[HSE06+D3(BJ)] W-on-Hf substitution near the interface between an amorphous HfO2 overlayer and a WSe2 monolayer, within a-HfO2, 1.8 Å beyond interface 1, first shell of 5 O (remark: one site in one model; one charge is only metastable; includes a wider rearrangement of the stack; not converged with the cell's size; this method missed its lab check): trap energy above the valence band of 1L WSe2, 0/-1 transition = 1.83 eV, (0/-1) defect level below EC of 1L WSe2 = -0.08 eV, (0/-1) charge transition level above the a-HfO2 VBM = 4.19 eV, Ec − E(0/-1), amorphous HfO2 = 1.37 eV, trap energy above the valence band of 1L WSe2, 0/-2 transition = 1.79 eV, (0/-2) defect level below EC of 1L WSe2 = -0.04 eV
[r2SCAN+rVV10] an O vacancy near the interface of amorphous Al2O3 on monolayer WSe2, 1.7 Å into the amorphous Al2O3 from interface 1, at a site bonded to 3 Al (remark: one site in one model; one charge is only metastable; not converged with the cell's size; a lower structure may be missing; the same calculation in HSE06 missed its lab check): trap energy above the valence band of 1L WSe2, +2/0 transition = -0.05 eV